{"formula": "ordered Hf₂Ge₀.₅Si₀.₅", "sg": "#97", "xc": "PET-OMat-S (machine-learned potential)", "ΔE_f [eV atom⁻¹]": -0.69}
{"formula": "YCo₂SiP", "sg": "#107", "xc": "SevenNet-l3i5 (machine-learned potential)", "ΔE_f [eV atom⁻¹]": -0.96}
{"formula": "Zr₂TaNb₅Se₁₂", "sg": "#1", "xc": "r²SCAN", "ΔE_f [eV atom⁻¹]": -1.03}
{"formula": "ZnSiN₂", "sg": "#166", "xc": "PET-OMat-S (machine-learned potential)", "ΔE_f [eV atom⁻¹]": -0.37}
{"formula": "RbKAuAs", "sg": "#11", "xc": "LDA", "remark": "doubtful: it includes the strain energy of another functional's geometry", "ΔE_f [eV atom⁻¹]": -0.50}
{"formula": "Ga₅P₂As₂Sb", "sg": "#44", "xc": "PET-OMAD-S (machine-learned potential)", "ΔE_f [eV atom⁻¹]": -0.28}
{"formula": "Ba₃Cr₂S₆", "sg": "#139", "xc": "HSE06", "ΔE_f [eV atom⁻¹]": -1.68}
{"formula": "La4RuCu", "sg": "Cmmm", "xc": "HSE06", "remark": "doubtful: it includes the strain energy of another functional's geometry", "ΔE_f [eV atom⁻¹]": -0.12}
{"formula": "rhombohedral FeF3", "sg": "R-3c", "xc": "PBEsol", "remark": "not the ground state", "ΔE_f [eV atom⁻¹]": -2.08, "experiment": "formation enthalpy -1042 kJ/mol, or -2.7 eV/atom (298 K)"}
{"formula": "Pd₂CuAs", "sg": "#225", "xc": "vdW-DF", "remark": "doubtful: it includes the strain energy of another functional's geometry", "ΔE_f [eV atom⁻¹]": -0.06}
{"formula": "CSi5", "sg": "I-4m2", "xc": "HSE06", "remark": "doubtful: it includes the strain energy of another functional's geometry", "ΔE_f [eV atom⁻¹]": 0.25}
{"formula": "Cs6Au2IBr3", "sg": "C2", "xc": "r²SCAN+D4", "remark": "doubtful: it includes the strain energy of another functional's geometry", "ΔE_f [eV atom⁻¹]": -1.48}
{"formula": "GaAl4As4Sb", "sg": "I-4m2", "xc": "LAK", "ΔE_f [eV atom⁻¹]": -0.47}
{"formula": "Lu₃ZrO", "sg": "#221", "xc": "HSE06", "remark": "doubtful: it includes the strain energy of another functional's geometry", "ΔE_f [eV atom⁻¹]": -1.03}
{"formula": "Ru₆Ge₂Si", "sg": "#174", "xc": "r²SCAN", "ΔE_f [eV atom⁻¹]": -0.08}
{"formula": "Ti₂TaWN₂", "sg": "#99", "xc": "TM", "ΔE_f [eV atom⁻¹]": -0.57}
{"formula": "SrBiAgSe3", "sg": "Cmcm", "xc": "HSE06", "ΔE_f [eV atom⁻¹]": -0.93}
{"formula": "Al₆P₃SbAs₂", "sg": "#8", "xc": "PBEsol+D3(BJ)", "remark": "doubtful: it includes the strain energy of another functional's geometry", "ΔE_f [eV atom⁻¹]": -0.34}
{"formula": "CsRbZn₂Bi₂", "sg": "#164", "xc": "PET-OMat-S (machine-learned potential)", "ΔE_f [eV atom⁻¹]": -0.25}
{"formula": "ordered Ba₀.₇₅Sr₀.₂₅", "sg": "#139", "xc": "r²SCAN+SOC", "ΔE_f [eV atom⁻¹]": 0.03}
{"formula": "CsRbLi2Hg2Te4", "sg": "Cmm2", "xc": "r²SCAN", "ΔE_f [eV atom⁻¹]": -0.89}
{"formula": "Ge₃O₄", "sg": "#14", "xc": "r²SCAN+rVV10", "ΔE_f [eV atom⁻¹]": -1.55}
{"formula": "CoNiIn₂", "sg": "#123", "xc": "PBEsol", "ΔE_f [eV atom⁻¹]": -0.01}
{"formula": "MgCd₂S₃", "sg": "#156", "xc": "PBEsol", "ΔE_f [eV atom⁻¹]": -0.90}
{"formula": "BaMg₂Ge₂", "sg": "#139", "xc": "BEEF-vdW", "ΔE_f [eV atom⁻¹]": -0.47}
{"formula": "ordered NbAs₀.₂₅P₀.₇₅", "sg": "#8", "xc": "AM05", "remark": "doubtful: it includes the strain energy of another functional's geometry", "ΔE_f [eV atom⁻¹]": -0.99}
{"formula": "Sr₂Y₂AgAuSe₂Te₄", "sg": "#38", "xc": "r²SCAN+D3(BJ)-ATM", "ΔE_f [eV atom⁻¹]": -1.53}
{"formula": "Ba₂LaBiO₆", "sg": "#12", "xc": "PBEsol", "ΔE_f [eV atom⁻¹]": -2.45}
{"formula": "BeHgGe2P4", "sg": "I-4", "xc": "r²SCAN+D3(BJ)", "remark": "doubtful: it includes the strain energy of another functional's geometry", "ΔE_f [eV atom⁻¹]": -0.13}
{"formula": "AgSi", "sg": "P21/m", "xc": "PET-OMat-S (machine-learned potential)", "ΔE_f [eV atom⁻¹]": 0.27}
{"formula": "Na4H2O2BrCl", "sg": "Pm", "xc": "PBEsol", "ΔE_f [eV atom⁻¹]": -1.52}
{"formula": "AcZn₂PAs₂N₂", "sg": "#42", "xc": "PET-OMat-S (machine-learned potential)", "ΔE_f [eV atom⁻¹]": -0.38}